{"compound": "reaction Zr(CH3O)(MeCp)* → Zr(MeCp)* + CH3O* on Si-terminated ZrSi2(021) (axes c < a < b)", "method": "rev-vdW-DF2", "remark": "this method missed its lab check", "activation energy from the adsorbed reactant [eV]": 0.69}
{"compound": "reaction Hf(MeCp)2* → Hf(MeCp)* + (MeCp)* on Si-terminated HfSi(210) (axes b < c < a)", "method": "r2SCAN+rVV10//rev-vdW-DF2", "remark": "the same calculation in rev-vdW-DF2 missed its lab check", "activation energy from the adsorbed reactant [eV]": 0.83}
{"compound": "CH₃OH* → CH₃O* + H* step on the (101̄5) facet of Ru precovered with 2.2 TMM per nm²", "system": "1.35 nm² cell, tmm: trimethylenemethane", "method": "r2SCAN+rVV10//rev-vdW-DF2", "remark": "the same calculation in rev-vdW-DF2 missed its lab check on clean surfaces' barriers; the layer rearranges into a lower form than its reference; the layer has a lower arrangement that the search missed; counts from the reactant's rearranged layer; the top may be too high, as its layer is in a higher form than the reactant's; the search may have missed a lower arrangement of the layer", "activation energy from the adsorbed reactant [eV]": 0.56, "activation barrier for the back reaction starting from separately adsorbed products [eV]": 1.54}
{"compound": "loss of one F atom from adsorbed RhF₆ to the Rh(111) surface, leaving RhF₅* and F*, at a boron precoverage of 23.8 atoms per nm²", "system": "surface cell area 1.01 nm²", "method": "RPBE//rev-vdW-DF2", "remark": "the surface itself rearranges; the layer rearranges into a lower form than its reference; an adsorbed state may be short-lived; the layer has a lower arrangement that the search missed; counts from the reactant's rearranged layer; the top lies below the separated reactants or products", "activation energy from the adsorbed reactant [eV]": -0.08}
{"compound": "Co(CO)₄* dissociation to Co(CO)₃* and CO* on the Si-terminated CoSi₂(111) surface at a precoverage of 5.4 I nm⁻²", "system": "surface cell area 1.12 nm²", "method": "rev-vdW-DF2", "remark": "this method missed its lab check on clean surfaces' barriers; the barrier may be too high, as the path starts above the reactants' lowest state", "activation energy from the adsorbed reactant [eV]": 0.42, "apparent activation energy relative to the gas-phase reactant [eV]": -0.87}
{"compound": "reaction Ni(Me-amd)* → Ni* + Me-amd* on Al-terminated Ni2Al3(10-11)", "system": "Me-amd: N,N'-dimethylacetamidinate", "method": "r2SCAN+rVV10//rev-vdW-DF2", "remark": "the same calculation in rev-vdW-DF2 missed its lab check", "activation energy from the adsorbed reactant [eV]": 0.73}
{"compound": "HCOOH* → HCOO* + H* on Mo(110) precovered with 4.5 N(CH₃)₂/nm²", "system": "surface cell area 1.12 nm²", "method": "r2SCAN+rVV10//rev-vdW-DF2", "remark": "the same calculation in rev-vdW-DF2 missed its lab check on clean surfaces' barriers; the layer rearranges into a higher form than its reference, and a lower one may exist; the barrier may be too high, as the path starts above the reactants' lowest state", "activation energy from the adsorbed reactant [eV]": 0.52}
{"compound": "reaction Co(iPr-amd)2* → Co(CH3CH(CH3)NC(CH3)NC(CH3)CH3)(iPr-amd)* + H* on Co/Si-terminated CoSi(100) precovered with 10.2 H per nm²", "system": "1.56 nm² cell, iPr-amd: N,N'-diisopropylacetamidinate", "method": "r2SCAN+rVV10//rev-vdW-DF2", "remark": "the same calculation in rev-vdW-DF2 missed its lab check on clean surfaces' barriers; the energy of spin polarization is rev-vdW-DF2's; close to its periodic image, so may depend on the cell's size; the barrier may be far too high, as the path may not begin at the reactant's lowest pose; the slab's lower magnetic state isn't used; may be bound too weakly, as this method favours another spin", "activation energy from the adsorbed reactant [eV]": 0.97}
{"compound": "SiH₂I₂* → SiH₂I* + I* on Br-precovered, Si-terminated tetragonal MoSi₂(112) (6.5 Br/nm²)", "system": "surface cell area 1.24 nm²", "method": "rev-vdW-DF2", "remark": "this method missed its lab check on clean surfaces' barriers; the surface itself rearranges; the layer has a lower arrangement that the search missed; the barrier may be too high, as the path starts above the reactants' lowest state; the layer rearranges into a higher form than its reference, and a lower one may exist", "activation energy from the adsorbed reactant [eV]": 2.13}
{"compound": "the reaction Al(C2H5)3I* → Al(C2H5)3* + I* on Al-terminated D023-ZrAl3(110)", "method": "r2SCAN+rVV10//rev-vdW-DF2", "remark": "the same calculation in rev-vdW-DF2 missed its lab check; only an estimate, as no saddle converged", "activation energy from the adsorbed reactant [eV]": 0.72}
{"compound": "splitting of surface-bound Al(CH₃)₂Cl into surface-bound Al(CH₃)₂ and Cl on the Al/Rh-terminated (110) face of RhAl already carrying 3.0 CH₂CHCH₂ adsorbates per square nanometer", "system": "surface cell area 1.01 nm²", "method": "r2SCAN+rVV10//rev-vdW-DF2", "remark": "the same calculation in rev-vdW-DF2 missed its lab check on clean surfaces' barriers", "activation energy from the adsorbed reactant [eV]": 0.63, "apparent activation energy relative to the gas-phase reactant [eV]": -1.09, "difference in gas-referenced transition-state energy between the covered and clean surfaces (covered − clean) [eV]": 0.74}
{"compound": "reaction Cu(cod)* → Cu(cyclo[CH2CH2CHCHCH2CHCHCH])* + H* on Al/Cu-terminated η2-CuAl(001) (axes b < c < a)", "system": "cod: 1,5-cyclooctadiene", "method": "r2SCAN+rVV10//rev-vdW-DF2", "remark": "the same calculation in rev-vdW-DF2 missed its lab check; the barrier may be too low, as DFT didn't follow the whole path", "activation energy from the adsorbed reactant [eV]": 1.27}
{"compound": "RhF₆* → RhF₅* + F* elementary reaction on Si-terminated MnP-type RhSi ((011) facet, axes b < a < c) with an Rh precoverage of 20.2 per nm²", "system": "surface cell area 1.58 nm²", "method": "RPBE//rev-vdW-DF2", "remark": "an adsorbed state may be short-lived", "activation energy from the adsorbed reactant [eV]": 0.36}
{"compound": "SiHCl₂* → SiCl₂* + H* on the Ni/Si-terminated NiSi(010) surface (lattice parameters b < a < c)", "method": "r2SCAN+rVV10//rev-vdW-DF2", "remark": "the same calculation in rev-vdW-DF2 missed its lab check", "activation energy from the adsorbed reactant [eV]": 0.47}
{"compound": "the reaction Si(CH3)2(CHCH2)* → Si(CH3)(CHCH2)* + CH3* on Al/Cu-terminated θ-CuAl2(101)", "method": "r2SCAN+rVV10//rev-vdW-DF2", "remark": "the same calculation in rev-vdW-DF2 missed its lab check", "activation energy from the adsorbed reactant [eV]": 0.95}
{"compound": "reaction CO* → C* + O* on Al-terminated γ-TiAl(110) precovered with 17.5 Al per nm²", "system": "surface cell area 1.37 nm²", "method": "optB88-vdW//rev-vdW-DF2", "remark": "the same calculation in rev-vdW-DF2 missed its lab check on clean surfaces' barriers", "activation energy from the adsorbed reactant [eV]": 0.06, "activation barrier for the back reaction starting from separately adsorbed products [eV]": 1.92, "apparent activation energy relative to the gas-phase reactant [eV]": -0.76, "difference in gas-referenced transition-state energy between the covered and clean surfaces (covered − clean) [eV]": 0.53}
{"compound": "AlF₂(ads) → AlF(ads) + F(ads) on Al-terminated NiAl(100)", "method": "optB88-vdW//rev-vdW-DF2", "remark": "the same calculation in rev-vdW-DF2 missed its lab check", "activation energy from the adsorbed reactant [eV]": 0.38}
{"compound": "the reaction Hf(NH3)F2* → Hf(NH2)(HF)F* on Hf/N-terminated HfN(100)", "method": "optB88-vdW//rev-vdW-DF2", "remark": "the same calculation in rev-vdW-DF2 missed its lab check; the path's real top is probably higher; probably too high; only an estimate, as no saddle converged", "activation energy from the adsorbed reactant [eV]": 2.62}
{"compound": "reaction Ti(CH3CH(CH3)O)4* → Ti(CH3CH(CH3)O)3* + CH3CH(CH3)O* on Si/Ti-terminated C54-TiSi2(131) (axes a < b < c)", "method": "r2SCAN+rVV10//rev-vdW-DF2", "remark": "the same calculation in rev-vdW-DF2 missed its lab check; the barrier may be too low, as DFT didn't follow the whole path", "activation energy from the adsorbed reactant [eV]": 0.21, "apparent activation energy relative to the gas-phase reactant [eV]": -3.79}
{"compound": "SiH₃Cl* → SiH₃* + Cl* on Ni-precovered, Si-terminated NiSi₂(111) (15.6 Ni/nm²)", "system": "surface cell area 1.15 nm²", "method": "r2SCAN+rVV10//rev-vdW-DF2", "remark": "the same calculation in rev-vdW-DF2 missed its lab check on clean surfaces' barriers", "activation energy from the adsorbed reactant [eV]": 0.31, "activation barrier for the back reaction starting from separately adsorbed products [eV]": 0.55, "apparent activation energy relative to the gas-phase reactant [eV]": -1.87}
{"compound": "Ta(CH₃)₃Cl₂* → Ta(CH₂)(CH₃)₂Cl₂* + H* on TaSi₂(101̄2), Si-terminated, 6.5 CH₃ nm⁻² precoverage", "system": "surface cell area 1.53 nm²", "method": "RPBE//rev-vdW-DF2", "remark": "the surface itself rearranges; the layer rearranges into a higher form than its reference, and a lower one may exist; a lower path, on which other bonds change too, may exist; the reactant is unbound in this method, so this means little", "activation energy from the adsorbed reactant [eV]": 3.91}
{"compound": "reaction MoH2Cp2* → MoH2(cyclo[CCHCHCHCH])(Cp)* + H* on Mo/N-terminated β-Mo2N(001)", "method": "r2SCAN+rVV10//rev-vdW-DF2", "remark": "the same calculation in rev-vdW-DF2 missed its lab check; an adsorbate's ring lies on the surface, and has nearly left its metal; it probably has a faster way to split", "activation energy from the adsorbed reactant [eV]": 0.53}
{"compound": "reaction Si3H8* → SiH3SiH2* + SiH3* on Si-terminated PtSi(011) (axes b < a < c) precovered with 6.3 Cl per nm²", "system": "surface cell area 1.58 nm²", "method": "rev-vdW-DF2", "remark": "this method missed its lab check on clean surfaces' barriers", "activation energy from the adsorbed reactant [eV]": 1.83, "apparent activation energy relative to the gas-phase reactant [eV]": 1.47}
{"compound": "the reaction Si3H8* → SiH3SiHSiH3* + H* on Si-terminated tetragonal WSi2(112) precovered with 9.6 Si per nm²", "system": "1.24 nm² cell", "method": "RPBE//rev-vdW-DF2", "remark": "the reactant is unbound in this method, so this means little", "activation energy from the adsorbed reactant [eV]": 0.46}